First-principles data

Task: estimate the GGA-PBEsol result for orthorhombic MgNiO2 (magnesium nickel oxide) in #47.
Answer: largest atomic spin magnetic moment 1.288 Bohr magnetons

Q: What does HSE give for the (10-10) surface of Zr2CuZn6 in P-3m1 (9.3 Å film)?
A: The electronic density of states near the Fermi level (within about 0.2 eV) is 0.463 states/eV per atom.

Task: estimate the HSE12 result for the point defect N_O in trigonal potassium sulphite in #164 (1 out of 18).
Answer: calculated largest spacing between adjacent energy levels near the Fermi level 3.172 eV, calculated gap between the highest occupied and lowest unoccupied levels 3.128 eV, cell spin magnetic moment 1 Bohr magnetons and largest atomic spin magnetic moment 0.278 Bohr magnetons

Task: estimate the r²SCAN result for the (110) face of tetragonal V-Ni-Ga compound VNiGa2 in #123 (5.7 Å thick) (remark: doubtful).
Answer: surface energy per unit area 1.42 J/m2

Task: estimate the GGA-PBEsol result for the point defect Pb_Ga (next to 8 Ga and 4 Nb) in tetragonal Ti-Nb-Ga compound TiNbGa6 in #123 (1 out of 24).
Answer: electronic density of states near the Fermi level (within about 0.4 eV) 0.273 states/eV per atom

Q: What does r²SCAN give for the point defect N_O (next to 1 B and 1 P) in trigonal barium borophosphate in #152 (1 out of 15)?
A: The cell spin magnetic moment is 1 Bohr magnetons and the largest atomic spin magnetic moment is 0.531 Bohr magnetons.

Q: What does r2SCAN+D3(BJ) give for an atomically thin sheet of rhombohedral BiSbSe2Te in #160 (2 layers thick)?
A: The VBM depth below vacuum is 5.62 eV.

Q: What does GGA-PBEsol give for the (110) face of cubic Ni-Cu-Al compound NiCuAl2 in #225 (6.2 Å thick)?
A: The surface energy per unit area is 1.49 J/m2.

Task: estimate the DFT-LDA result for tetragonal ordered Cd0.8Zn0.2Te in #82.
Answer: directionally averaged hole effective mass (harmonic mean) 0.122 mₑ

Q: What does r²SCAN give for the point defect Sc_Pa in α-protactinium (1 out of 32)?
A: The energy of substitution is 0.56 eV.

Task: estimate the GGA-PBEsol result for the neutral point defect H_i in tetragonal Ta-Ir-Ga compound TaIr2Ga in #123 (32 atoms/cell).
Answer: electronic density of states near the Fermi level (within about 0.4 eV) 0.365 states/eV per atom

Q: What does PET-OMat-S (machine-learned potential) give for monoclinic ordered Cd0.4Zn0.6Te0.2S0.2Se0.6 in #6?
A: The formation enthalpy is -0.61 eV atom⁻¹.